- In3AlN2As2 (space group Cm), on the lattice of Ga3AlN2As2: LDA density of states within about 0.2 eV of the Fermi level 0.278 states/eV per atom
- hexagonal Pd2Si3 (space group P6_3/mmc, #194): r2SCAN lattice constant a 3.861 Å, lattice constant c 12.19 Å, density 6.268 g/cm³, mean distance to the nearest neighbour 2.462 Å, shortest distance from Si to its first shell of neighbours 2.428 Å, longest distance from Si to its first shell of neighbours 2.643 Å
- monoclinic Ba2P2O7 (barium pyrophosphate) (space group C2/m, #12): r2SCAN+D3(BJ) formation energy -2.9 eV per atom
- trigonal Pd3MgIn2 (space group P-3m1, #164): OFR2 volume 17 Å³ per atom